Calculated properties

CsCl-type OsTi
functional: RPA on RPBE's orbitals, for r2SCAN's lowest face
surface energy in the random phase approximation: 3.55 J m⁻²

AlB2-type thorium disilicide
functional: RPA on RPBE's orbitals, for r2SCAN's lowest face
surface energy in the random phase approximation: 1.11 J m⁻²